[optB88-vdW on rev-vdW-DF2 geometries] hydroxylated wurtzite ZnO(0001), with 5.6 bridging OH per nm², ordered monolayer of the silanetriol C8H20O3Si (O-H* + R-Si(OH)3 → O-Si(OH)2R* + H2O, R = octyl), 3.7 molecules per square nanometre, with 2 in the computational cell (remark: not checked against measurements; the polar slab has an unscreened field; the silanes aren't cross-linked; protons moved, so the layer isn't quite the equation's product; includes a rearrangement of the surface): reaction energy per molecule (from the uncoated surface and the gas, negative if favourable) = -2.42 eV
[r²SCAN] amorphous oxide of In and Ga in the atomic ratio 1:1, O atom (bonded to 4 In at 2.12 to 2.33 Å), quenched sample no. 6, free of defects (remark: such values missed their lab check; a learned potential made the glass): quadrupole coupling C_Q of ¹⁷O = 0.61 MHz, field-gradient asymmetry η = 0.52
[HSE06] Cl on O's site in amorphous In2O3 (remark: a learned potential made the glass; not checked against measurements; the sites that gave a value needn't be typical): standard deviation over sites of the reaction energy of filling the O vacancy (from ½Cl2, charge +2 when empty and +1 when filled, Fermi level at the conduction band minimum) = 0.20 eV
[r²SCAN] amorphous oxide of In and Ga in the atomic ratio 1:2, O atom (bonded to 2 In and 1 Ga; 1.59 Å from the defect) at interstitial H (charge +1; as a hydroxyl; nearest metals Ga at 2.4 Å, Ga at 2.5 Å, In at 2.6 Å, Ga at 2.9 Å and In at 3.3 Å) (remark: such values missed their lab check; a learned potential made the glass; includes a lasting rearrangement of the glass): quadrupole coupling C_Q of ¹⁷O = -3.73 MHz, field-gradient asymmetry η = 0.50
[LAK on r2SCAN geometries] amorphous oxide of In and Ga in the atomic ratio 2:1, O atom (neighbours In at 2.02 Å (which has 5 O), In at 2.05 Å (5 O), In at 2.19 Å (6 O); 2.14 Å from the defect) at an O vacancy (charge +2; the missing O was bonded to 4 In; nearest metals In at 2.3 Å, In at 2.3 Å, In at 2.5 Å, In at 2.7 Å and Ga at 3.8 Å) (remark: such values missed their lab check; a learned potential made the glass): quadrupole coupling C_Q of ¹⁷O = 5.73 MHz, field-gradient asymmetry η = 0.52
[HSE06] iron substituting for indium together with added hydrogen near the amorphous HfO2/amorphous In2O3 interface, 3.0 Å into the a-In2O3 from interface 1 (remark: one site in one model; not checked against measurements): binding energy (positive if bound) relative to a free H atom (charge +1 before and after) = 4.83 eV, binding energy (positive if bound) relative to a free H atom (Fermi level at the CBM of amorphous In2O3) = 4.10 eV
[PBEsol ΔSCF on r2SCAN+rVV10 geometries] hydroxylated (-111) face of monoclinic-phase HfO2 bearing 2.3 terminal and 2.3 bridging OH groups per square nanometer, Cl atom (bonded to W) of intact adsorbed WCl6, adsorbed at a surface density of 0.76 × 10¹⁴ per cm² (remark: not checked against measurements; at best metastable, as a reacted form is lower; a bond of the surface opens; less sure, as electrons probably drifted into a level that the hole pulls down): core-level Cl 2p3/2 binding-energy shift (relative to Cl bonded to W in gaseous WCl6) = -2.04 eV
[binary-encounter-Bethe (BEB) theory on G0W0 levels//ωB97X-D3(BJ)] gaseous GaOBr, name: bromooxogallium (remark: not checked against measurements): electron energy at the peak of the ionization cross section = 76 eV
[LDA] perovskite SrZrO3:Hf (4 Hf_Zr per 8 f.u.), 1 SQS cell, unstressed, sp. gr. P-1, apc ≤ bpc ≤ cpc, monodomain, 0 K, const. strain (remark: the same calculation in r2SCAN+rVV10 missed its lab check): lowest principal static permittivity = 28.1, middle principal static permittivity = 30.6, highest principal static permittivity = 32.0
[r2SCAN+rVV10] H-covered 4H-SiC(0001) with one adatom bound to each topmost Si, etch step (*C)3Si• + CH3F(g) → (*C)3SiF + CH3(g) (the dangling bond taking F from CH3F), 0.98 nm² slab model (remark: on the hexagonally stacked one of this polytype's two terraces): Si-F distance at the transition state (a bond that the reaction forms) = 2.12 Å, F-C distance at the transition state (a bond that the reaction breaks) = 1.61 Å, lower bound on the transition state's imaginary frequency = 662 cm-1
[r²SCAN] Pt on Si's site with added H near the interface of SiO2 on Si0.75Ge0.25(001) strained to Si, Si0.75Ge0.25 side of interface 1, d = 3.4 Å (remark: one site in one model; not checked against measurements): binding energy (positive if bound) relative to a free H atom (charge +1 before and after) = 2.46 eV, binding energy (positive if bound) relative to a free H atom (charge 0 before and after) = 2.31 eV, binding energy (positive if bound) relative to a free H atom (charge -1 before and after) = 2.61 eV, binding energy (positive if bound) relative to a free H atom (charge -2 before and after) = 2.53 eV, binding energy (positive if bound) relative to a free H atom (Fermi level at the VBM of Si0.75Ge0.25) = 2.31 eV, binding energy (positive if bound) relative to a free H atom (Fermi level at mid-gap of Si0.75Ge0.25) = 2.52 eV
[r²SCAN] amorphous In-Zn oxide (In:Zn = 5:1), In atom (bonded to 5 O; 3.63 Å from the defect) at interstitial H (charge -1; as H on metal; nearest metals In at 1.9 Å, In at 1.9 Å, In at 3.1 Å, In at 3.3 Å and Zn at 3.4 Å) (remark: not checked against measurements; a learned potential made the glass; usually not the lowest form at this charge; without the cell's charged background, about 0.2 eV higher per unit of positive charge; with the core hole its sign may differ): initial-state In 1s binding-energy shift (relative to its element's mean in the defect-free film) = -0.07 eV, initial-state In 1s binding-energy shift (relative to the same atom without the defect) = -0.04 eV
[r²SCAN] amorphous In-Ga-Zn oxide (In:Ga:Zn = 10:1:1), Zn atom (bonded to 4 O; 3.56 Å from the defect) at interstitial H (charge -1; as a hydroxyl; nearest metals In at 2.3 Å, Zn at 2.4 Å, In at 2.5 Å, In at 2.7 Å and In at 2.9 Å) (remark: not checked against measurements; a learned potential made the glass; it may ionize in a larger cell; metals trap two of the electrons, and in HSE06 such forms are almost never as stable as charge +1; includes a lasting rearrangement of the glass; without the cell's charged background, about 0.2 eV higher per unit of positive charge; with the core hole its sign may differ): initial-state Zn 1s binding-energy shift (relative to its element's mean in the defect-free film) = 0.30 eV, initial-state Zn 1s binding-energy shift (relative to the same atom without the defect) = -0.03 eV
[RPBE//rev-vdW-DF2] decomposition of chemisorbed or physisorbed SiHF3 to surface-bound SiHF2 and F on Co/Si-terminated CoSi2(110) (remark: it probably has a faster way to split): activation barrier from the adsorbed reactant = 1.28 eV, energy of the transition state relative to the gas-phase reactant = 1.35 eV
[harmonic transition-state theory on optB88-vdW//rev-vdW-DF2] surface dissociation of adsorbed O2 to 2 adsorbed O atoms on the aluminum-terminated (100) facet of NiAl (remark: the same calculation in rev-vdW-DF2 missed its lab check on barriers; the path may rise further; it probably has a faster way to split; only an estimate, as no saddle converged): log10 of the forward rate constant in s⁻¹ (200 °C) = 12.2, log10 of the forward rate constant in s⁻¹ (300 °C) = 12.2, log10 of the forward rate constant in s⁻¹ (400 °C) = 12.2, log10 of the backward rate constant in s⁻¹ (300 °C, per site at unit coverages) = -28.5, log10 of the reaction probability per collision from the gas (300 °C) = 0.0
[r²SCAN] Ta4N5 (space group I4/m), Li on Ta's site: Bader charge of Li = 0.89 e, magnetic moment of Li = 0 μB, relaxation volume = -2.1 Å³, shortest Li-N distance = 2.07 Å